Calculated properties

1. polar orthorhombic (Pca21) Hf0.5Zr0.5O2 with Al on 6.25% of the cation sites and W on 3.12% of the cation sites, stress-free, one quasi-random Zr15Hf14Al2WO64 cell, uniform polarization reversal through the tetragonal structure: HSE06 on r²SCAN+rVV10 geometries (remark: the tetragonal structure is distorted) calculated band gap (at the transition state) 4.19 eV
2. tetragonal copper dialuminide (No. 140), pair of substitutional titanium (replacing aluminum) and interstitial nitrogen atoms, θ phase, supercell of 96 sites, pair separation 4.54 Å, no common host neighbour, N coordinated by 4 Al: r2SCAN meta-GGA (remark: not checked against measurements) binding energy (positive if they attract) 0.075 eV
3. zinc-blende GaP (F-43m), Sr on Ga's site: DD-RSH-CAM (remark: this method missed its lab check on levels) zero phonon line (electron capture at charge 0) 1.50 eV, relaxation energy (electron capture at charge 0) 0.37 eV, mean phonon energy (electron capture at charge 0) 27 meV, classical barrier to nonradiative capture (electron capture at charge 0) 0.86 eV, emission peak if radiative (electron capture at charge 0) 1.13 eV, emission width at 300 K (electron capture at charge 0) 0.34 eV
4. bare Ir(111) surface, band of the symmetric C-H stretch of CH3 bonded to N (5 modes per cell) at the reacting site after the step Hf(NMe2)4 → Hf(NMe2)3* + NMe2*, 1.0 nm² surface cell: r²SCAN+rVV10 (remark: not checked against measurements; the product may have lower forms) infrared intensity (per cell, field normal to the surface) 86 km/mol
5. one Ca atom on free-standing monolayer 1H-MoSe2 with a vacancy of one Mo and all its six Se neighbours: rev-vdW-DF2 on r²SCAN+rVV10 geometries (remark: not checked against measurements; the empty opening is metastable; assumes that the spin changes freely; leaving the opening costs more) barrier to pass through the sheet from where it lands 0.21 eV
6. gaseous Rh(OH)2, name: dihydroxorhodium: binary-encounter-Bethe (BEB) theory on G0W0 levels//ωB97X-D3(BJ) (remark: not checked against measurements) total electron-impact ionization cross section at 10 eV 0.0758 Å², total electron-impact ionization cross section at 12 eV 0.603 Å², total electron-impact ionization cross section at 15 eV 1.93 Å², total electron-impact ionization cross section at 20 eV 4.12 Å², total electron-impact ionization cross section at 30 eV 7.07 Å², total electron-impact ionization cross section at 50 eV 9.65 Å²
7. amorphous HfSiO4, reaction Hf-O + H2S → Hf-SH + H-O of one molecule with one Hf-O bond, at one 2 Å bond picked for a low transition state, with the attacked Hf bonded to 6 O, and the leaving O to 1 Si and 1 Hf at an angle of 164° to the bond: r²SCAN+rVV10 (remark: a learned potential made the glass; the attacked bond doesn't fully break; a higher saddle may lie on the way) calculated gap of the cell at Γ (at the transition state) 4.47 eV
8. decomposition of CH3C(CH2)NC(CH2)NCH(CH2)CH2* into CH2CH(CH2)NC(CH2)NC(CH2)CH2* and H* over Ni/Si-terminated NiSi(010) (lattice constants ordered b < a < c): rev-vdW-DF2 C-H distance in the transition state (breaking bond) 1.54 Å, magnitude of the transition state's imaginary frequency (rigid slab) 944 cm-1, net Bader charge on the adsorbate in the transition state -2.69 e, zero-point correction to the forward barrier -0.15 eV
9. amorphous In-Ga-Zn-O (In:Ga:Zn = 1:1:4), Ga atom (bonded to 4 O at 1.79 to 1.94 Å), sample 6, generated by quenching, no defect introduced: HSE06 on r²SCAN geometries (remark: such values missed their lab check; a learned potential made the glass) quadrupole coupling C_Q of ⁷¹Ga -30.4 MHz
10. regular Ge-Ge bond with added NH near the interface of nitrided GeO2 on Ge(001), at a depth of 1.1 Å in the Ge from interface 2: HSE06 hybrid DFT (remark: one site in one model; shallow levels aren't counted; a lower structure may be missing; the defect moves or rebonds away from this site) stable charge across the gap of Ge 0.00 e
11. cubic Al8SbAs7 (No. 216), Au at the Al position, ordered alloy, 16e site, 3 As + 1 Sb neighbours at a mean 2.49 Å: r2SCAN meta-GGA Bader charge of the Au atom (defect charge 0) -0.31 e, Bader charge of the Au atom (defect charge -1) -0.35 e, Bader charge of the Au atom (defect charge -2) -0.38 e
12. F-terminated monoclinic HfO2(001) (7.6 bridging F/nm²), surface O atom (bonded to 2 Hf, and to Si of the adsorbate; 0.1 Å below the adsorbate-free surface's top heavy atom) beside reacted SiF4 (split into F3Si (on Hf and O) and F (on Hf)), adsorbed at an areal density of 0.95/nm²: r²SCAN on r²SCAN+rVV10 geometries (remark: one of several forms of this termination; the surface is metastable, as it has a lower form; other products may be lower) Bader charge of O (ground state) -1.48 e, Bader charge of O (with the core hole, counting its charge) -0.86 e
13. GaN (wurtzite), Mg content 16.7% and Hf content 16.7% of cation sites, (0001) epitaxial film, 0% biaxial strain, alloy modeled by one Ga32Mg8Hf8N48 SQS: DFT (PBEsol) (remark: not checked against measurements) static permittivity perpendicular to c (at fixed strain) 10.80, static permittivity along c (at fixed strain) 13.09
14. HfO2, tetragonal, S.G. P42/nmc, cation sites 6.25% La and 6.25% P, zero stress, one Hf28La2P2O64 special quasirandom structure (SQS): r²SCAN+rVV10 (remark: this method missed its lab check; the tetragonal cell is distorted, and is tetragonal only on average; the cell is held, and may deform if free; functionals disagree widely) mean static permittivity (at fixed strain) 59.2, lowest principal static permittivity (at fixed strain) 24.5, middle principal static permittivity (at fixed strain) 60.1, highest principal static permittivity (at fixed strain) 93.0
15. reaction RuCp2* → Ru(Cp)* + (Cp)* on Al-terminated RuAl(100) precovered with 22.3 Ru per nm², supercell area of 1.61 nm²: r²SCAN+rVV10//rev-vdW-DF2 (remark: the same calculation in rev-vdW-DF2 missed its lab check on clean surfaces' barriers; may include the slab's own magnetism; the program warned about an electronic state; the search may have missed a lower arrangement of the layer) energy of the transition state relative to the gas-phase reactant -5.73 eV
16. wurtzite ZnS with 50% Mg on the cation sublattice, no applied stress, one quasirandom Zn24Mg24S48 supercell, single-domain homogeneous reversal by way of the h-BN-type structure: r²SCAN+rVV10 spontaneous polarization (half the charge switched along c) 59.5 μC/cm², mean travel of the anions relative to the cations 1.562 Å, effective charge of an anion over its travel -1.99 e